1. Sn₂InTe₄ [P2/m, No. 10]: PBEsol B_0 35 GPa
2. Li₂BaGeO₄ [I4̄2m, No. 121]: RPA@r2SCAN (remark: doubtful: it includes the strain energy of another functional's geometry) ΔE_f -2.43 eV/atom
3. Mn₃FePd₂ [P4/mmm, No. 123]: PBEsol DOS within ~0.2 eV of E_F 0.780 states/eV per atom, near-E_F spin polarization 18.90 %, maximum local spin moment 3.765 Bohr magnetons, magnetocrystalline anisotropy energy (MAE, easy axis positive) 0.030 meV atom⁻¹, magneto-crystalline anisotropy energy (MAE) per volume (positive values favour an easy axis) 0.370 MJ/m³, orbital magnetic moment μ_L of the most magnetic species 0.014 Bohr magnetons
4. Ti3VN4 [Cmmm], -2.25% biaxial strain in the (001) plane: GFN1-xTB (tight binding) strain energy per atom 9.313 meV atom⁻¹, average in-plane normal stress (+ tensile, − compressive) -8.752 GPa
5. Rb₄HfS₄ [I4̄2m, No. 121]: SevenNet-0+D3(BJ) (machine-learned potential) V/N 42.9 A^3/atom
6. Mg₂C₃ [Pnnm, No. 58], external pressure of 12 GPa: mTASK electron effective mass m* 0.45 mₑ
7. InBiS2 [C2/m]: optB88-vdW DOS within ~0.2 eV of E_F 0.144 states/eV per atom
8. InGa₃B₃As₇ [R3m, No. 160]: PET-MAD-S 1.6 (machine-learned potential) (remark: without LO-TO splitting) top zone-centre optical mode 651 1/cm
9. Ba₂Pt₂Pd₂As₃ [I4̄m2, No. 119]: PET-MAD-S 1.6 (machine-learned potential) ΔE_f -0.89 eV/atom
10. FePd₂Ni₆ [C2/m, No. 12]: r²SCAN DOS within ~0.2 eV of E_F 0.832 states/eV per atom, near-E_F spin polarization -70.09 %, maximum local spin moment 3.201 Bohr magnetons
11. TaAsS [Immm]: HSE06 calculated E_g 0.00 eV
12. tetragonal scheelite BiVO4 [I41/a]: SCAN (remark: doubtful: it includes the strain energy of another functional's geometry) ΔE_f -2.11 eV/atom